Simulation summary

4H-silicon carbide (space group P6_3mc, no. 186), Si_C–O_C; DFT-HSE06; pairing energy (positive means attraction) for O_C^{••} + Si_C^{×} -> (O_C-Si_C)^{••}: 0.11 eV; pairing energy (positive means attraction) for O_C^{×} + Si_C^{×} -> (O_C-Si_C)^{×}: 1.42 eV